## MoMn₂Al (Fm3̄m, cubic), -4.5% isotropic strain within the (001) plane
MACE-MPA-0 (machine-learned potential) results
energy difference ΔE with respect to the unstrained lattice: 43.93 meV per atom
mean in-plane normal stress in the tension-positive convention: -11.00 GPa

## LiZn₂GaMg (I4̄m2, tetragonal)
HISS results
softest optical mode frequency at q = 0 (negative if unstable): 63.53 cm-1

## Lu₂N (R3̄m, rhombohedral)
PBEsol results
product of resistivity and electron mean free path, averaged over directions: 13.73 10⁻¹⁶ Ω m²
basal-plane resistivity scaling figure of merit (ρ_0λ): 10.47 10⁻¹⁶ Ω m²
ρλ along the c-axis: 36.41 10⁻¹⁶ Ω m²
Poisson's ratio (Voigt–Reuss–Hill average): 0.271
longitudinal wave speed c_L in a polycrystal: 3.917 km s⁻¹
speed of sound (shear waves, polycrystal): 2.196 km s⁻¹

## KCaScF6 (P-6)
r2SCAN results
ε(0): 11.9